| Compound | Symmetry | System | Method | Result | lab value |
|---|---|---|---|---|---|
| Br6 Cd1 Cs2 Pb1 | Fm3̄m | - | PET-MAD-S 1.6 (machine-learned potential) | formation enthalpy -1.60 eV per atom | - |
| Ga1 In2 N6 Sc3 | P3m1 | - | revTPSS | orientationally averaged effective hole mass (harmonic average) 0.446 m0 | - |
| manganese(II) sulfide | R3̄m | - | PBE | largest local spin magnetic moment μ_spin 4.086 Bohr magnetons | MnS (α, Fm-3m): ordered moment 5 μB (for Mn, low temperature, neutron diffraction) |
| Al2 Ga1 N4 Sc1 | P3m1 | (0001) plane strained biaxially by -1.5% | PBE | electron effective mass 1.03 m0 | - |